Relaxed structures from a DFT study of interstitial Zn at the Al core of the 30° Shockley partial in AlSb (F-43m)

They can include metastable forms and reference structures, such as a clean host or a free molecule. Learned potentials proposed many of the starting structures, and made any amorphous part.

The defect in the dipole's cell (Al288Sb288Zn), relaxed in r2SCAN:
577
Lattice="23.3494 -21.4254 1.0394 22.1577 21.4254 -0.9375 0 0 17.4789" pbc="T T T"
Sb 13.611 10.243 -0.394
Al 16.152 11.131 -0.26
Al 31.291 11.144 -0.334
Sb 18.731 6.685 -0.209
Sb 26.309 6.671 -0.182
Al 21.26 7.566 -0.176
Al 28.823 7.557 -0.244
Sb 21.228 10.24 -0.19
Sb 28.788 10.229 -0.246
Al 23.753 11.124 -0.187
Sb 16.175 13.812 -0.23
Al 18.714 14.701 -0.153
Al 26.27 14.689 -0.183
Al 18.802 4.013 -0.138
Al 26.386 3.998 -0.122
Sb 23.752 13.8 -0.148
Sb 18.78 17.379 -0.062
Sb 26.296 17.365 -0.099
Al 24.002 0.436 0.04
Al 16.575 0.457 0.048
Al 21.32 18.284 -0.038
Sb 14.119 -0.487 0.136
Al 14.141 -3.168 0.299
Al 29.28 -3.118 0.271
Sb 31.913 -7.556 0.433
Sb 34.471 -3.895 0.442
Al 11.683 -6.865 0.498
Sb 11.71 -4.235 0.506
Sb 9.133 -7.627 0.639
Al 34.446 -6.607 0.551
Al 6.64 -3.149 0.77
Al 37.018 -3.016 0.918
Sb 6.696 -0.457 0.93
Al 4.247 0.486 1.042
Sb 44.898 -0.461 1.163
Al 42.4 0.453 1.227
Sb 37.204 -0.335 1.293
Sb 4.607 3.142 1.318
Al 7.175 4.009 1.394
Sb 7.235 6.688 1.496
Al 37.595 4.098 1.602
Sb 37.624 6.757 1.647
Al 9.788 7.542 1.704
Sb 12.441 3.073 1.827
Sb 35.069 3.337 1.785
Al 32.584 7.626 1.799
Sb 32.566 10.286 1.827
Al 12.343 11.159 1.767
Sb 14.912 6.679 1.871
Sb 30.093 6.684 1.933
Sb 17.427 10.247 1.939
Al 27.529 11.116 1.948
Sb 10.436 -0.668 1.996
Al 14.97 4.003 1.954
Al 30.158 4.008 1.996
Sb 22.526 6.673 2.017
Al 17.448 7.569 1.962
Al 25.047 7.558 2.004
Sb 25.011 10.231 1.994
Al 19.961 11.132 1.993
Sb 19.973 13.809 2.032
Sb 27.518 13.787 1.984
Al 22.502 14.7 2.048
Sb 32.708 -0.441 2.085
Sb 20.077 3.116 2.069
Sb 27.654 3.109 2.066
Al 22.6 4.001 2.081
Sb 22.555 17.376 2.139
Al 25.079 18.282 2.114
Sb 25.304 -0.457 2.22
Al 20.24 0.448 2.245
Al 27.815 0.437 2.181
Sb 17.732 -0.449 2.293
Al 12.821 0.448 2.253
Sb 20.4 -18.291 2.388
Al 22.92 -17.387 2.354
Sb 22.991 -14.711 2.438
Sb 22.93 -4.011 2.378
Al 17.878 -3.121 2.405
Al 25.452 -3.127 2.384
Al 17.977 -13.793 2.5
Al 25.518 -13.822 2.451
Sb 17.978 -11.124 2.53
Sb 25.545 -11.144 2.483
Al 28.077 -10.26 2.534
Al 20.495 -10.242 2.483
Sb 20.471 -7.57 2.466
Sb 28.073 -7.581 2.506
Al 15.419 -6.703 2.548
Al 22.992 -6.684 2.451
Sb 15.377 -4.028 2.498
Sb 30.592 -4.002 2.495
Al 35.019 0.796 2.538
Al 30.604 -6.683 2.59
Al 10.397 -3.282 2.618
Al 33.151 -3.073 2.597
Sb 33.163 -11.189 2.696
Al 12.934 -10.283 2.671
Sb 12.92 -7.621 2.708
Sb 35.707 -7.574 2.766
Al 7.87 -6.754 2.838
Sb 7.883 -4.09 2.903
Al 38.255 -6.704 2.985
Al 8.161 0.457 3
Sb 38.308 -4.023 3.064
Al 40.872 -3.14 3.173
Sb 3.078 -0.461 3.235
Al 0.584 0.457 3.297
Zn 35.505 -1.626 3.439
Sb 41.133 -0.467 3.386
Al 38.634 0.413 3.489
Sb 8.501 3.082 3.562
Sb 38.8 3.111 3.744
Al 11.078 3.909 3.945
Sb 11.074 6.612 3.921
Al 36.367 7.618 3.855
Al 33.867 4.196 4.007
Sb 33.827 6.832 3.993
Al 13.61 7.546 4.034
Sb 13.611 10.239 3.98
Al 31.306 11.143 4.032
Al 28.832 7.569 4.123
Sb 28.795 10.241 4.122
Al 16.148 11.137 4.113
Sb 16.168 13.821 4.143
Sb 16.257 3.112 4.18
Sb 31.43 3.112 4.166
Al 18.792 4.002 4.236
Al 26.388 3.999 4.246
Sb 18.723 6.677 4.162
Sb 26.318 6.673 4.186
Al 21.254 7.562 4.195
Sb 21.228 10.238 4.179
Al 23.754 11.127 4.182
Sb 23.763 13.804 4.219
Al 18.708 14.703 4.219
Al 26.284 14.697 4.186
Al 31.522 0.417 4.316
Sb 23.876 3.11 4.274
Sb 18.764 17.38 4.319
Sb 26.338 17.377 4.267
Al 21.301 18.282 4.336
Sb 21.538 -0.452 4.418
Sb 29.024 -0.462 4.41
Al 16.409 0.449 4.446
Al 24.042 0.44 4.396
Sb 24.161 -18.291 4.534
Al 19.146 -17.394 4.59
Al 26.696 -17.391 4.55
Sb 26.771 -14.717 4.64
Al 21.73 -13.819 4.631
Sb 24.257 -7.578 4.645
Sb 19.151 -4.016 4.586
Sb 26.73 -4.022 4.593
Al 21.661 -3.122 4.554
Al 29.257 -3.126 4.631
Sb 13.88 -0.469 4.563
Sb 19.212 -14.714 4.668
Al 29.309 -13.841 4.711
Sb 29.34 -11.164 4.733
Sb 21.749 -11.142 4.665
Al 24.273 -10.254 4.665
Al 16.72 -10.249 4.727
Sb 16.697 -7.58 4.718
Al 19.209 -6.687 4.653
Al 26.786 -6.696 4.676
Al 14.098 -3.138 4.673
Sb 14.214 -11.153 4.823
Sb 31.874 -7.611 4.801
Al 31.878 -10.293 4.857
Al 11.624 -6.693 4.875
Sb 34.423 -4.084 4.88
Sb 11.589 -3.996 4.89
Sb 9.127 -7.615 5.008
Al 34.42 -6.763 4.958
Al 6.706 -3.155 5.134
Al 37.005 -3.12 5.239
Sb 6.974 -0.473 5.24
Al 35.126 0.705 5.194
Al 4.444 0.454 5.373
Sb 44.811 -0.46 5.555
Al 42.311 0.452 5.629
Sb 37.444 -0.479 5.731
Sb 4.637 3.125 5.677
Al 7.194 3.999 5.744
Sb 7.245 6.679 5.855
Al 37.608 4.09 5.95
Sb 37.628 6.751 6.019
Sb 35.124 3.227 6.118
Al 9.793 7.538 6.071
Sb 12.4 3.047 6.22
Sb 14.899 6.66 6.248
Al 32.576 7.637 6.204
Sb 32.563 10.294 6.211
Al 12.351 11.132 6.157
Al 14.947 3.978 6.333
Al 30.151 4.008 6.334
Sb 30.087 6.685 6.302
Al 17.438 7.558 6.332
Sb 17.424 10.238 6.305
Al 27.528 11.111 6.319
Sb 32.976 -0.42 6.441
Sb 20.083 3.116 6.436
Sb 27.647 3.108 6.436
Al 22.605 4.001 6.449
Sb 22.528 6.673 6.384
Al 25.049 7.556 6.37
Sb 25.01 10.229 6.362
Al 19.959 11.126 6.361
Sb 19.977 13.803 6.396
Sb 27.513 13.781 6.359
Al 22.505 14.698 6.412
Sb 22.564 17.375 6.496
Al 25.087 18.287 6.467
Sb 17.762 -0.454 6.595
Sb 25.273 -0.461 6.611
Al 20.262 0.448 6.577
Al 27.774 0.435 6.581
Al 22.905 -17.388 6.728
Sb 20.381 -18.293 6.764
Sb 22.983 -14.712 6.81
Al 25.51 -13.816 6.824
Sb 20.468 -7.571 6.842
Al 22.988 -6.687 6.825
Sb 15.379 -4.035 6.839
Sb 22.925 -4.015 6.754
Al 17.88 -3.125 6.759
Al 25.446 -3.13 6.758
Al 12.666 0.429 6.805
Al 17.978 -13.796 6.868
Sb 17.978 -11.127 6.905
Sb 25.542 -11.139 6.854
Al 28.076 -10.256 6.907
Al 20.494 -10.244 6.856
Sb 28.073 -7.576 6.877
Al 15.425 -6.708 6.903
Sb 30.57 -3.999 6.857
Al 33.1 -3.071 6.934
Al 12.933 -10.287 7.006
Sb 12.923 -7.627 7.002
Al 30.61 -6.683 6.961
Sb 33.164 -11.195 7.067
Sb 35.728 -7.61 7.165
Al 7.865 -6.765 7.217
Al 10.372 -3.278 7.192
Sb 7.862 -4.105 7.309
Al 38.261 -6.702 7.371
Sb 38.295 -4.019 7.457
Sb 3.121 -0.453 7.525
Al 40.853 -3.135 7.553
Al 0.622 0.46 7.609
Al 8.002 0.486 7.555
Sb 10.37 -0.661 7.809
Sb 41.054 -0.455 7.815
Al 38.561 0.506 7.977
Sb 8.463 3.112 7.954
Sb 38.792 3.175 8.136
Al 36.36 7.622 8.221
Al 11.056 3.923 8.328
Al 33.871 4.055 8.334
Sb 11.065 6.62 8.296
Sb 33.853 6.728 8.344
Al 13.609 7.539 8.412
Sb 13.618 10.227 8.363
Al 31.29 11.144 8.406
Sb 16.278 3.113 8.547
Sb 31.398 3.124 8.52
Sb 18.73 6.685 8.53
Al 28.824 7.555 8.496
Sb 21.227 10.24 8.549
Sb 28.788 10.227 8.494
Al 16.156 11.127 8.484
Sb 16.183 13.808 8.513
Al 31.622 0.458 8.594
Sb 23.872 3.107 8.647
Al 18.802 4.013 8.601
Al 26.387 3.997 8.617
Sb 26.309 6.67 8.558
Al 21.259 7.566 8.563
Al 23.752 11.125 8.552
Sb 23.752 13.8 8.591
Al 18.72 14.7 8.585
Al 26.27 14.69 8.556
Sb 26.296 17.365 8.639
Sb 29.107 -0.453 8.74
Sb 18.788 17.377 8.673
Al 21.327 18.284 8.699
Sb 21.49 -0.451 8.799
Al 24.002 0.435 8.779
Al 16.574 0.457 8.788
Sb 24.173 -18.289 8.893
Al 26.71 -17.388 8.905
Al 21.646 -3.122 8.925
Sb 14.118 -0.487 8.876
Al 19.152 -17.381 8.972
Sb 19.214 -14.705 9.042
Sb 26.782 -14.712 9
Al 21.732 -13.815 9.005
Sb 21.753 -11.139 9.036
Al 24.276 -10.251 9.037
Sb 24.262 -7.575 9.016
Al 19.195 -6.686 9.025
Al 26.79 -6.691 9.046
Sb 19.133 -4.012 8.958
Sb 26.735 -4.015 8.963
Al 14.141 -3.168 9.038
Al 29.262 -3.12 9.005
Al 29.325 -13.837 9.074
Sb 29.358 -11.152 9.1
Al 16.706 -10.25 9.097
Sb 16.679 -7.578 9.091
Sb 14.189 -11.133 9.193
Al 31.898 -10.262 9.224
Sb 31.909 -7.566 9.171
Al 11.682 -6.865 9.236
Sb 11.71 -4.235 9.246
Sb 34.467 -3.921 9.181
Al 34.443 -6.626 9.284
Sb 9.132 -7.627 9.379
Al 6.641 -3.149 9.508
Al 37.032 -3.068 9.644
Sb 6.697 -0.456 9.668
Al 4.248 0.488 9.778
Sb 44.901 -0.461 9.9
Al 42.401 0.449 9.963
Sb 37.192 -0.404 10.095
Sb 4.609 3.144 10.057
Al 7.177 4.013 10.133
Sb 7.238 6.692 10.236
Al 37.578 4.094 10.354
Sb 37.617 6.754 10.391
Al 9.79 7.547 10.446
Sb 35.074 3.262 10.538
Al 32.585 7.62 10.534
Al 12.345 11.169 10.513
Sb 12.441 3.072 10.568
Sb 14.915 6.675 10.619
Sb 32.565 10.281 10.564
Sb 10.436 -0.668 10.734
Al 14.971 4 10.698
Al 30.164 3.998 10.731
Sb 30.095 6.676 10.668
Al 17.45 7.568 10.703
Al 25.046 7.558 10.743
Sb 17.431 10.245 10.681
Sb 25.01 10.232 10.733
Al 19.963 11.131 10.733
Al 27.528 11.117 10.686
Sb 27.517 13.788 10.723
Sb 32.747 -0.456 10.848
Sb 20.077 3.115 10.808
Sb 27.656 3.107 10.804
Al 22.599 4.001 10.819
Sb 22.525 6.673 10.756
Sb 19.977 13.808 10.772
Al 22.504 14.699 10.787
Al 27.819 0.435 10.915
Sb 22.559 17.376 10.877
Al 25.082 18.283 10.852
Sb 25.306 -0.457 10.958
Sb 17.732 -0.449 11.032
Al 12.821 0.447 10.994
Al 20.239 0.448 10.983
Sb 20.403 -18.295 11.129
Al 22.922 -17.387 11.094
Sb 22.927 -4.012 11.118
Al 17.878 -3.121 11.144
Al 25.448 -3.127 11.127
Sb 22.991 -14.712 11.178
Al 17.972 -13.798 11.241
Al 25.519 -13.821 11.191
Sb 25.546 -11.144 11.223
Al 20.492 -10.244 11.223
Sb 20.469 -7.572 11.206
Sb 28.072 -7.581 11.246
Al 22.989 -6.685 11.192
Sb 15.377 -4.029 11.238
Sb 30.566 -4.01 11.229
Sb 17.976 -11.129 11.27
Al 28.078 -10.259 11.274
Al 15.419 -6.704 11.287
Al 30.605 -6.688 11.33
Al 33.095 -3.079 11.292
Sb 33.166 -11.181 11.437
Al 12.932 -10.283 11.409
Sb 12.919 -7.621 11.447
Al 10.397 -3.282 11.357
Al 35.057 0.723 11.351
Sb 35.717 -7.559 11.501
Al 7.869 -6.752 11.577
Sb 7.882 -4.089 11.642
Al 38.266 -6.699 11.725
Al 8.161 0.459 11.739
Sb 38.325 -4.019 11.809
Al 40.887 -3.141 11.907
Sb 3.085 -0.46 11.972
Al 0.594 0.461 12.031
Sb 41.153 -0.469 12.129
Al 38.655 0.405 12.226
Sb 8.501 3.084 12.302
Sb 38.805 3.107 12.481
Al 36.362 7.623 12.593
Al 11.079 3.912 12.684
Al 33.87 4.184 12.734
Sb 11.075 6.615 12.661
Sb 33.827 6.824 12.727
Sb 13.612 10.249 12.723
Al 13.61 7.553 12.776
Al 31.305 11.145 12.767
Sb 16.259 3.11 12.922
Sb 31.428 3.109 12.906
Sb 18.725 6.675 12.903
Sb 26.318 6.673 12.923
Al 21.255 7.562 12.935
Al 28.831 7.57 12.856
Sb 21.23 10.238 12.919
Sb 28.794 10.242 12.859
Al 16.151 11.139 12.853
Al 23.755 11.127 12.922
Sb 16.172 13.823 12.886
Al 26.285 14.698 12.926
Sb 23.876 3.11 13.012
Al 18.794 4.001 12.976
Al 26.387 3.999 12.982
Sb 23.763 13.805 12.961
Al 18.712 14.702 12.959
Sb 26.338 17.378 13.008
Sb 29.022 -0.46 13.148
Al 24.041 0.44 13.133
Al 31.522 0.412 13.056
Sb 18.773 17.378 13.055
Al 21.308 18.282 13.075
Sb 21.537 -0.452 13.156
Al 16.41 0.448 13.186
Sb 24.168 -18.287 13.272
Al 19.148 -17.393 13.329
Al 26.703 -17.382 13.289
Sb 19.15 -4.016 13.326
Sb 26.731 -4.021 13.333
Al 21.661 -3.122 13.294
Sb 13.88 -0.469 13.303
Sb 19.214 -14.714 13.408
Sb 26.782 -14.707 13.379
Al 21.732 -13.818 13.371
Sb 21.75 -11.141 13.404
Al 24.275 -10.252 13.404
Sb 24.259 -7.577 13.385
Al 19.208 -6.687 13.392
Al 26.788 -6.695 13.416
Al 14.098 -3.138 13.412
Al 29.258 -3.122 13.378
Al 29.321 -13.822 13.451
Sb 29.36 -11.139 13.472
Al 16.718 -10.248 13.466
Sb 16.696 -7.58 13.457
Sb 31.918 -7.555 13.54
Sb 34.487 -3.904 13.543
Sb 14.211 -11.148 13.562
Al 31.901 -10.25 13.596
Al 11.623 -6.692 13.613
Al 34.452 -6.611 13.65
Sb 11.589 -3.995 13.629
Sb 9.126 -7.613 13.745
Al 6.705 -3.154 13.874
Al 37.075 -3.097 14.002
Sb 6.975 -0.472 13.979
Al 35.118 0.725 13.966
Al 4.446 0.457 14.113
Sb 44.832 -0.461 14.291
Sb 37.436 -0.466 14.436
Al 42.339 0.455 14.362
Sb 4.639 3.129 14.417
Al 7.195 4.005 14.483
Sb 7.249 6.687 14.594
Al 37.608 4.101 14.678
Sb 37.627 6.759 14.754
Al 9.796 7.55 14.808
Sb 35.121 3.244 14.862
Al 32.573 7.645 14.931
Sb 32.561 10.3 14.945
Al 12.343 11.178 14.881
Sb 12.4 3.047 14.959
Sb 14.9 6.661 14.986
Sb 30.084 6.692 15.037
Sb 17.426 10.238 15.045
Al 14.947 3.979 15.073
Al 30.144 4.018 15.065
Sb 22.529 6.673 15.124
Al 17.439 7.559 15.071
Al 25.05 7.556 15.109
Sb 25.011 10.229 15.102
Al 19.96 11.126 15.101
Al 27.529 11.111 15.057
Sb 19.976 13.804 15.139
Sb 27.513 13.781 15.099
Sb 32.961 -0.388 15.202
Sb 20.085 3.116 15.176
Sb 27.644 3.11 15.174
Al 22.606 4.001 15.188
Al 22.505 14.699 15.153
Sb 22.563 17.376 15.239
Al 25.087 18.287 15.209
Sb 17.763 -0.455 15.334
Sb 25.268 -0.461 15.349
Al 20.263 0.448 15.317
Al 27.766 0.437 15.315
Sb 20.391 -18.29 15.499
Al 22.912 -17.384 15.466
Sb 22.988 -14.708 15.549
Sb 22.927 -4.014 15.494
Al 17.88 -3.125 15.499
Al 25.449 -3.129 15.5
Al 12.666 0.429 15.545
Al 17.979 -13.794 15.606
Al 25.515 -13.811 15.562
Sb 17.978 -11.124 15.643
Sb 25.549 -11.134 15.593
Al 20.495 -10.242 15.595
Al 28.083 -10.248 15.646
Sb 20.468 -7.57 15.581
Sb 28.084 -7.568 15.615
Al 15.425 -6.707 15.642
Al 22.989 -6.686 15.564
Sb 15.379 -4.034 15.579
Sb 30.591 -3.985 15.595
Al 33.122 -3.035 15.649
Al 12.932 -10.284 15.745
Sb 12.922 -7.624 15.742
Al 30.62 -6.668 15.698
Sb 33.168 -11.178 15.804
Sb 35.711 -7.548 15.875
Al 10.372 -3.278 15.932
Al 7.865 -6.765 15.956
Sb 7.861 -4.104 16.049
Al 38.258 -6.686 16.106
Sb 38.304 -4.005 16.216
Al 40.863 -3.132 16.286
Sb 3.124 -0.453 16.266
Al 8.001 0.486 16.295
Al 0.626 0.461 16.352
Sb 10.369 -0.661 16.549
Sb 41.086 -0.456 16.543
Al 38.605 0.516 16.64
Sb 8.462 3.113 16.693
Sb 38.803 3.183 16.853
Sb 11.065 6.623 17.032
Al 36.361 7.627 16.959
Al 11.055 3.925 17.065
Al 33.856 4.088 17.056
Sb 33.846 6.754 17.078
Al 13.605 7.551 17.142
Al 31.581 0.493 17.318
Sb 16.278 3.113 17.286
Sb 31.386 3.153 17.258
Sb 23.872 3.107 17.387
Sb 21.491 -0.451 17.539
Sb 29.088 -0.452 17.479
Sb 24.175 -18.287 17.633
Al 26.711 -17.386 17.646
Al 19.161 -17.373 17.704
Sb 26.784 -14.71 17.739
Al 21.737 -13.81 17.743
Sb 19.133 -4.011 17.697
Sb 26.748 -4.011 17.702
Al 21.648 -3.121 17.664
Sb 19.219 -14.698 17.78
Al 29.326 -13.833 17.813
Sb 21.757 -11.135 17.774
Sb 29.361 -11.147 17.839
Al 16.707 -10.247 17.836
Al 24.28 -10.248 17.775
Sb 16.68 -7.576 17.83
Sb 24.267 -7.572 17.754
Al 19.195 -6.685 17.764
Al 26.795 -6.687 17.785
Sb 14.19 -11.129 17.931
Al 31.9 -10.253 17.965
